Simulation summary

Zr$_{3}$GeO$_{8}$ in P-43m, #215 was studied in SevenNet-l3i5 (machine-learned potential), where its elastic Debye temperature equals 544.6 K.
Within DFT-PBEsol, VMoP$_{2}$ in P-3m1, #164 is found to have an elastic Debye temperature of 671.8 K.
Within PET-OMat-S (machine-learned potential), InGa$_{7}$ in I4/mmm, #139 (remark: doubtful: it relaxed to a cell whose proportions differ from the given one's by over 8%) is found to have an elastic Debye temperature of 170.9 K.
Sr3In4Ge2 in C2/m was studied in DFT-PBEsol, where its elastic Debye temperature equals 232.0 K.
Sr$_{2}$SbBr in I4$_{1}$/amd, #141 was studied in DFT-PBEsol, where its elastic Debye temperature equals 199.4 K.
Within DFT-r2SCAN, Y$_{2}$Cr$_{3}$FeCo$_{2}$C$_{2}$ in Fmmm, #69 (remark: not the ground state; doubtful) is found to have an elastic Debye temperature of 423.1 K.
Within PET-MAD-S 1.6 (machine-learned potential), Al$_{2}$AsSb in Pmc2$_{1}$, #26 is found to have an elastic Debye temperature of 320.7 K.
Within DFT-HSE06, Pt2Al in Pnma is found to have an elastic Debye temperature of 289.0 K.
Within MACE-MPA-0 (machine-learned potential), Ga$_{2}$AlAsS$_{3}$ in Cm, #8 is found to have an elastic Debye temperature of 292.8 K.
Within DFT-PBEsol, Si$_{3}$Ge$_{2}$Sn in Cm, #8 is found to have an elastic Debye temperature of 394.6 K.
Within PET-MAD-S 1.6 (machine-learned potential), Al3BAs4 in Cm is found to have an elastic Debye temperature of 437.5 K.
Within DFT-HSE06, AlGaTeSe4 in I-4 is found to have an elastic Debye temperature of 217.3 K.
CsCrTe2 in R-3m was studied in DFT-PBEsol, where its elastic Debye temperature equals 199.5 K.
W$_{2}$Mo$_{4}$RuIr in Pmmm, #47 was studied in DFT-r2SCAN, where its elastic Debye temperature equals 398.1 K.
Ti3CuZn2CdSi2 in Amm2 was studied in PET-MAD-S 1.6 (machine-learned potential), where its elastic Debye temperature equals 405.6 K.
Within MACE-MPA-0 (machine-learned potential), SnPb$_{2}$TeO$_{4}$Br$_{2}$ in Amm2, #38 is found to have an elastic Debye temperature of 202.3 K.
Within DFT-PBEsol, Pt$_{5}$Ag in Cmmm, #65 is found to have an elastic Debye temperature of 264.9 K.
AgIBr$_{2}$ in C2/m, #12 was studied in DFT-PBEsol, where its elastic Debye temperature equals 115.2 K.
BaSrUNiO$_{6}$ in F-43m, #216 was studied in HISS, where its elastic Debye temperature equals 395.4 K.
Rh$_{2}$Co$_{5}$ in R-3m, #166 was studied in DFT-PBEsol, where its elastic Debye temperature equals 508.4 K.
Within DFT-r2SCAN, ZnGa2SeTe3 in P1 is found to have an elastic Debye temperature of 222.2 K.
ScAgHfS$_{4}$ in Imma, #74 was studied in PET-OMat-S (machine-learned potential), where its elastic Debye temperature equals 265.5 K.
Cu$_{2}$CdSnBi$_{2}$ in P-4m2, #115 was studied in MACE-MPA-0 (machine-learned potential), where its elastic Debye temperature equals 134.4 K.
Within DFT-PBEsol, Cu$_{2}$Ge$_{3}$O$_{8}$ in C2/m, #12 (remark: not the ground state) is found to have an elastic Debye temperature of 537.6 K.